Computed values

DFT-r2SCAN run on Cu₃Ga₄InO₈ in Pmm2, #25, point defect v_Ga⁰ (site 1 of 2), supercell of 32 atoms finished: average outward relaxation of the first-neighbor shell around the defect = 0.138 Å, max. displacement of host atoms = 3.255 Å
DFT-HSE06 run on FMoO₄Sc in C2/m, #12, point defect v_Sc⁰, supercell of 28 atoms finished: average outward relaxation of the first-neighbor shell around the defect = 0.135 Å, max. displacement of host atoms = 0.374 Å